compound  space group  system  functional  remark  result
AgH3C5O3S  P-1, No. 2  holes  r2SCAN + SOC  -  thermoelectric power (TEP) at 900 K with doping of 1e+18 per cubic centimetre 760 μV/K; thermoelectric power (TEP) at 900 K with doping of 1e+19 per cubic centimetre 562 μV/K; thermoelectric power (TEP) at 900 K with doping of 1e+20 per cubic centimetre 363 μV/K; thermoelectric power (TEP) at 900 K with doping of 1e+21 per cubic centimetre 162 μV/K
IrF3  R-3c  electrons  r2SCAN + SOC  The undoped crystal's own electrons and holes change the coefficient by 10 μV/K or more up to 10¹⁸ per cm³ at 900 K, and the second set's often at heavier doping and lower temperature too. Those values hang on the gap, and on giving electrons and holes the same relaxation time. r2SCAN usually makes a gap too narrow. HSE06 gives these bands a gap of 3.11 eV  thermoelectric power (TEP) at 900 K with doping of 1e+18 per cubic centimetre -885 μV/K; thermoelectric power (TEP) at 900 K with doping of 1e+19 per cubic centimetre -696 μV/K; thermoelectric power (TEP) at 900 K with doping of 1e+20 per cubic centimetre -498 μV/K; thermoelectric power (TEP) at 900 K with doping of 1e+21 per cubic centimetre -299 μV/K
Pb2TmSbO6  R-3, No. 148  holes  r2SCAN + SOC  -  thermoelectric power (TEP) at 900 K with doping of 1e+18 per cubic centimetre 782 μV/K; thermoelectric power (TEP) at 900 K with doping of 1e+19 per cubic centimetre 584 μV/K; thermoelectric power (TEP) at 900 K with doping of 1e+20 per cubic centimetre 387 μV/K; thermoelectric power (TEP) at 900 K with doping of 1e+21 per cubic centimetre 196 μV/K
Ba2SnSbAs  P21/m, No. 11  holes  r2SCAN + SOC  The undoped crystal's own electrons and holes change the coefficient by 10 μV/K or more up to 10¹⁹ per cm³ at 300 K, up to 10²⁰ at 600 K and up to 10²⁰ at 900 K, and the second set's often at heavier doping and lower temperature too. Those values, of which some even have their sign reversed, hang on the gap, and on giving electrons and holes the same relaxation time. r2SCAN usually makes a gap too narrow. HSE06 gives these bands a gap of 0.28 eV  thermoelectric power (TEP) at 900 K with doping of 1e+18 per cubic centimetre -102 μV/K; thermoelectric power (TEP) at 900 K with doping of 1e+19 per cubic centimetre -76 μV/K; thermoelectric power (TEP) at 900 K with doping of 1e+20 per cubic centimetre 119 μV/K; thermoelectric power (TEP) at 900 K with doping of 1e+21 per cubic centimetre 49 μV/K
BaLaAuSeS2  Cmcm, No. 63  holes  r2SCAN + SOC  -  thermoelectric power (TEP) at 900 K with doping of 1e+18 per cubic centimetre 726 μV/K; thermoelectric power (TEP) at 900 K with doping of 1e+19 per cubic centimetre 528 μV/K; thermoelectric power (TEP) at 900 K with doping of 1e+20 per cubic centimetre 332 μV/K; thermoelectric power (TEP) at 900 K with doping of 1e+21 per cubic centimetre 154 μV/K
CdSe  Fm-3m, No. 225  holes  r2SCAN + SOC  The undoped crystal's own electrons and holes change the coefficient by 10 μV/K or more up to 10²⁰ per cm³ at 300 K, up to 10²¹ at 600 K and up to 10²¹ at 900 K, and the second set's often at heavier doping and lower temperature too. Those values hang on the overlap, and on giving electrons and holes the same relaxation time. r2SCAN can close a real gap. HSE06 gives these bands a gap of 0.27 eV  thermoelectric power (TEP) at 900 K with doping of 1e+18 per cubic centimetre 18 μV/K; thermoelectric power (TEP) at 900 K with doping of 1e+19 per cubic centimetre 23 μV/K; thermoelectric power (TEP) at 900 K with doping of 1e+20 per cubic centimetre 70 μV/K; thermoelectric power (TEP) at 900 K with doping of 1e+21 per cubic centimetre 186 μV/K
Ca5Ge3O11  P-1, No. 2  holes  r2SCAN + SOC  The holes are so heavy that they may hop rather than move in bands, which the calculation assumes  thermoelectric power (TEP) at 900 K with doping of 1e+18 per cubic centimetre 800 μV/K; thermoelectric power (TEP) at 900 K with doping of 1e+19 per cubic centimetre 602 μV/K; thermoelectric power (TEP) at 900 K with doping of 1e+20 per cubic centimetre 404 μV/K; thermoelectric power (TEP) at 900 K with doping of 1e+21 per cubic centimetre 208 μV/K
Sr3Si2P4  C2/c, No. 15  n-type conduction  r2SCAN + SOC  -  thermoelectric power (TEP) at 900 K with doping of 1e+18 per cubic centimetre -608 μV/K; thermoelectric power (TEP) at 900 K with doping of 1e+19 per cubic centimetre -416 μV/K; thermoelectric power (TEP) at 900 K with doping of 1e+20 per cubic centimetre -233 μV/K; thermoelectric power (TEP) at 900 K with doping of 1e+21 per cubic centimetre -88 μV/K
La2Zr2O7  Cmc21, No. 36  holes  r2SCAN + SOC  The holes are so heavy that they may hop rather than move in bands, which the calculation assumes  thermoelectric power (TEP) at 900 K with doping of 1e+18 per cubic centimetre 868 μV/K; thermoelectric power (TEP) at 900 K with doping of 1e+19 per cubic centimetre 670 μV/K; thermoelectric power (TEP) at 900 K with doping of 1e+20 per cubic centimetre 471 μV/K; thermoelectric power (TEP) at 900 K with doping of 1e+21 per cubic centimetre 276 μV/K
La3Si3Cl2  C2/m, No. 12  holes  r2SCAN + SOC  The undoped crystal's own electrons and holes change the coefficient by 10 μV/K or more up to 10²¹ per cm³ at 300 K, up to 10²¹ at 600 K and up to 10²¹ at 900 K, and the second set's often at heavier doping and lower temperature too. Those values, of which some even have their sign reversed, hang on the overlap, and on giving electrons and holes the same relaxation time. r2SCAN can close a real gap. HSE06 gives these bands no gap  thermoelectric power (TEP) at 900 K with doping of 1e+18 per cubic centimetre -29 μV/K; thermoelectric power (TEP) at 900 K with doping of 1e+19 per cubic centimetre -29 μV/K; thermoelectric power (TEP) at 900 K with doping of 1e+20 per cubic centimetre -30 μV/K; thermoelectric power (TEP) at 900 K with doping of 1e+21 per cubic centimetre -36 μV/K
LaRhC2  P41, No. 76  holes  r2SCAN + SOC  The undoped crystal's own electrons and holes change the coefficient by 10 μV/K or more up to 10²⁰ per cm³ at 300 K, up to 10²⁰ at 600 K and up to 10²¹ at 900 K, and the second set's often at heavier doping and lower temperature too. Those values hang on the gap, and on giving electrons and holes the same relaxation time. r2SCAN can close a real gap. HSE06 gives these bands a gap of 0.19 eV  thermoelectric power (TEP) at 900 K with doping of 1e+18 per cubic centimetre 19 μV/K; thermoelectric power (TEP) at 900 K with doping of 1e+19 per cubic centimetre 21 μV/K; thermoelectric power (TEP) at 900 K with doping of 1e+20 per cubic centimetre 39 μV/K; thermoelectric power (TEP) at 900 K with doping of 1e+21 per cubic centimetre 84 μV/K
BiZrO4  P-1, No. 2  n-type conduction  HSE06 + SOC  -  thermoelectric power (TEP) at 900 K with doping of 1e+18 per cubic centimetre -646 μV/K; thermoelectric power (TEP) at 900 K with doping of 1e+19 per cubic centimetre -448 μV/K; thermoelectric power (TEP) at 900 K with doping of 1e+20 per cubic centimetre -253 μV/K; thermoelectric power (TEP) at 900 K with doping of 1e+21 per cubic centimetre -81 μV/K
RbLaO2  R-3m, No. 166  holes  HSE06 + SOC  -  thermoelectric power (TEP) at 900 K with doping of 1e+18 per cubic centimetre 865 μV/K; thermoelectric power (TEP) at 900 K with doping of 1e+19 per cubic centimetre 667 μV/K; thermoelectric power (TEP) at 900 K with doping of 1e+20 per cubic centimetre 469 μV/K; thermoelectric power (TEP) at 900 K with doping of 1e+21 per cubic centimetre 274 μV/K
Bi6O8S  R-3, No. 148  n-type conduction  HSE06 + SOC  -  thermoelectric power (TEP) at 900 K with doping of 1e+18 per cubic centimetre -653 μV/K; thermoelectric power (TEP) at 900 K with doping of 1e+19 per cubic centimetre -455 μV/K; thermoelectric power (TEP) at 900 K with doping of 1e+20 per cubic centimetre -260 μV/K; thermoelectric power (TEP) at 900 K with doping of 1e+21 per cubic centimetre -86 μV/K
TaPtGa  F-43m, No. 216  n-type conduction  r2SCAN + SOC  The undoped crystal's own electrons and holes change the coefficient by 10 μV/K or more up to 10¹⁸ per cm³ at 900 K, and the second set's often at heavier doping and lower temperature too. Those values hang on the gap, and on giving electrons and holes the same relaxation time. HSE06 gives these bands a gap of 1.49 eV  thermoelectric power (TEP) at 900 K with doping of 1e+18 per cubic centimetre -571 μV/K; thermoelectric power (TEP) at 900 K with doping of 1e+19 per cubic centimetre -406 μV/K; thermoelectric power (TEP) at 900 K with doping of 1e+20 per cubic centimetre -221 μV/K; thermoelectric power (TEP) at 900 K with doping of 1e+21 per cubic centimetre -105 μV/K
SnO(SO4)  C2/c  electrons  HSE06 + SOC  -  thermoelectric power (TEP) at 900 K with doping of 1e+18 per cubic centimetre -574 μV/K; thermoelectric power (TEP) at 900 K with doping of 1e+19 per cubic centimetre -377 μV/K; thermoelectric power (TEP) at 900 K with doping of 1e+20 per cubic centimetre -190 μV/K; thermoelectric power (TEP) at 900 K with doping of 1e+21 per cubic centimetre -62 μV/K
Ba3CdTa2O9  P-3m1  electrons  r2SCAN + SOC  -  thermoelectric power (TEP) at 900 K with doping of 1e+18 per cubic centimetre -754 μV/K; thermoelectric power (TEP) at 900 K with doping of 1e+19 per cubic centimetre -557 μV/K; thermoelectric power (TEP) at 900 K with doping of 1e+20 per cubic centimetre -362 μV/K; thermoelectric power (TEP) at 900 K with doping of 1e+21 per cubic centimetre -189 μV/K
Ba4In6O13  Iba2, No. 45  n-type conduction  HSE06 + SOC  -  thermoelectric power (TEP) at 900 K with doping of 1e+18 per cubic centimetre -481 μV/K; thermoelectric power (TEP) at 900 K with doping of 1e+19 per cubic centimetre -286 μV/K; thermoelectric power (TEP) at 900 K with doping of 1e+20 per cubic centimetre -118 μV/K
Ba2SnS4  P21/c, No. 14  n-type conduction  HSE06 + SOC  -  thermoelectric power (TEP) at 900 K with doping of 1e+18 per cubic centimetre -556 μV/K; thermoelectric power (TEP) at 900 K with doping of 1e+19 per cubic centimetre -360 μV/K; thermoelectric power (TEP) at 900 K with doping of 1e+20 per cubic centimetre -180 μV/K; thermoelectric power (TEP) at 900 K with doping of 1e+21 per cubic centimetre -64 μV/K
PbReO4Cl  Pmn21, No. 31  n-type conduction  r2SCAN + SOC  -  thermoelectric power (TEP) at 900 K with doping of 1e+18 per cubic centimetre -785 μV/K; thermoelectric power (TEP) at 900 K with doping of 1e+19 per cubic centimetre -586 μV/K; thermoelectric power (TEP) at 900 K with doping of 1e+20 per cubic centimetre -388 μV/K; thermoelectric power (TEP) at 900 K with doping of 1e+21 per cubic centimetre -187 μV/K
Rb2LiDyBr6  Fm-3m  electrons  HSE06 hybrid DFT  -  thermoelectric power (TEP) at 900 K with doping of 1e+18 per cubic centimetre -794 μV/K; thermoelectric power (TEP) at 900 K with doping of 1e+19 per cubic centimetre -596 μV/K; thermoelectric power (TEP) at 900 K with doping of 1e+20 per cubic centimetre -398 μV/K; thermoelectric power (TEP) at 900 K with doping of 1e+21 per cubic centimetre -204 μV/K
La2Mo2O9  P1, No. 1  n-type conduction  r2SCAN + SOC  The electrons are so heavy that they may hop rather than move in bands, which the calculation assumes  thermoelectric power (TEP) at 900 K with doping of 1e+18 per cubic centimetre -762 μV/K; thermoelectric power (TEP) at 900 K with doping of 1e+19 per cubic centimetre -564 μV/K; thermoelectric power (TEP) at 900 K with doping of 1e+20 per cubic centimetre -365 μV/K; thermoelectric power (TEP) at 900 K with doping of 1e+21 per cubic centimetre -162 μV/K
RbSr2Nb3O10  P4/mmm  holes  r2SCAN + SOC  -  thermoelectric power (TEP) at 900 K with doping of 1e+18 per cubic centimetre 834 μV/K; thermoelectric power (TEP) at 900 K with doping of 1e+19 per cubic centimetre 636 μV/K; thermoelectric power (TEP) at 900 K with doping of 1e+20 per cubic centimetre 437 μV/K; thermoelectric power (TEP) at 900 K with doping of 1e+21 per cubic centimetre 237 μV/K
SrBiSbO6  P-31c, No. 163  n-type conduction  HSE06 + SOC  -  thermoelectric power (TEP) at 900 K with doping of 1e+18 per cubic centimetre -550 μV/K; thermoelectric power (TEP) at 900 K with doping of 1e+19 per cubic centimetre -353 μV/K; thermoelectric power (TEP) at 900 K with doping of 1e+20 per cubic centimetre -171 μV/K